zinc-blende GeSi [F-43m], interstitial B, ordered model, charge +1 by HSE (remark: from a small supercell, whose images affect the defect strongly) => distance from B to Si (the nearest Si) 2.01 Å, stretching force constant between B and Si (the nearest Si) 8.8 eV/Å², distance from B to Ge (the nearest Ge) 2.14 Å, stretching force constant between B and Ge (the nearest Ge) 6.5 eV/Å², distance from B to Ge (the 2nd to 4th nearest Ge) 2.34 Å, stretching force constant between B and Ge (the 2nd to 4th nearest Ge) 2.0 eV/Å²
diamond cubic Si, interstitial B, charge state +1 by r²SCAN => distance from B to Si (the nearest Si) 2.02 Å, stretching force constant between B and Si (the nearest Si) 8.4 eV/Å², distance from B to Si (the 2nd nearest Si) 2.09 Å, stretching force constant between B and Si (the 2nd nearest Si) 6.1 eV/Å², distance from B to Si (the 3rd to 5th nearest Si) 2.25 Å, stretching force constant between B and Si (the 3rd to 5th nearest Si) 2.2 eV/Å²